With r2SCAN, we obtain for O diffusion in bulk fcc Ir (remark: this method missed its lab check) a ΔE<sub>m</sub>, O interstitial of 2.56 eV.
With r2SCAN, we obtain for O solute diffusion along the fcc-Cu Σ7 (321)/[-111] symmetric tilt GB (remark: this method missed its lab check) an activation energy for migration of interstitial O along [-111] of 0.57 eV and an activation energy for migration of interstitial O along [1-45] of 0.57 eV.
With RPBE+D4, we obtain for O diffusion along the coincidence interface of Cu(111) with two sheets of graphene (supercell with 12:13 surface unit cells, rotation angle 16.1°, in-plane strains in graphene of -1.5% and -1.5%) (remark: the same calculation in r2SCAN missed its lab check; an idealized interface) an activation energy for migration of interstitial O along [-101] of 0.37 eV and an activation energy for migration of interstitial O along [1-21] of 0.37 eV.